PdLa₂Mg₂ (I4/mmm), +3% isotropic strain within the (001) plane / r2SCAN meta-GGA / average volume per atom 28.1 Å³/atom